a mean-field microkinetic model on optB88-vdW//rev-vdW-DF2 (worse than guessing on published processes) predicts that three-step thermal ALD of Ni on the Ni(111) surface with sequential Ni(CO)<sub>4</sub>, NH<sub>3</sub> and H<sub>2</sub> exposures (doses: 10 Pa for 2 s then 100 Pa for 10 s then 100 Pa for 10 s, with 5 s purges) (remark: this model missed its lab check; the model has no sink for the precursor's carbon, so any that stays limits growth; unlimited, CVD-like growth from an endless supply of gas, with solid C favoured) has a net Ni growth per cycle (200 °C) of 5400 atoms/nm².